- Ag₂Cr₂SnS₆ (C2, no. 5): DFT-HSE06 net magnetic moment μ 0.55 μB/atom
- FeNiP (P6̄2m, no. 189): DFT-PBEsol ρ_calc 7.634 g/cm^3, ⟨dNN⟩ 2.208 Å, lattice constant a 5.707 Å, unit cell dimension c 3.367 Å, average of the 9 shortest interatomic distances from the P site 2.305 Å